At the r²SCAN level, Rb$_{2}$TcClF$_{5}$ (I4mm) shows a quadrupole coupling size (Tc) of 7.29 MHz, a highest NQR line (Tc) of 1.22 MHz, a field gradient Vzz (Cl) of 12.3 ×10²¹ V/m², a field gradient's asymmetry (Cl) of 0.00, a quadrupole coupling size (Cl) of 24.3 MHz and a highest NQR line (Cl) of 12.2 MHz.
At the r²SCAN level, Sr$_{2}$Co$_{2}$P$_{2}$N (C2/m) shows a largest spin moment within a sphere of 1.17 μB.
According to r²SCAN, the rhodium antimonide Rh$_{5}$Sb (Cmmm) has a formation energy of -0.13 eV/atom.
According to r²SCAN, the manganese antimonide Mn$_{4}$Sb$_{3}$ (C2/m) has a states at the Fermi level per eV per atom of its element (Mn 3d) of 0.35, a states at the Fermi level per eV per atom of its element (Sb 5s) of 0.020 and a states at the Fermi level per eV per atom of its element (Sb 5p) of 0.33.
At the r²SCAN+rVV10 level, the potassium holmium zirconium sulfide K$_{3}$Ho$_{3}$ZrS$_{8}$ (R$\bar{3}$m) (remark: 4f levels left out) shows an energy above hull of 0.0 meV/atom and a density of 4.06 g/cm³.
According to r²SCAN, VFeNi$_{14}$ intermetallic (P4/mmm) has a nearest neighbours (Ni–Ni) of 2.47 Å, a nearest neighbours (V–Ni) of 2.47 Å and a nearest neighbours (Fe–Ni) of 2.48 Å.
According to r²SCAN, LaAg$_{2}$In$_{2}$ intermetallic (I4/mmm) has a density of 7.85 g/cm³.
According to r²SCAN+rVV10, the gold neptunium iodide AuNp$_{2}$I$_{8}$ (P$\bar{1}$) has a nearest neighbours (Au–I) of 2.58 Å and a nearest neighbours (Np–I) of 2.91 Å.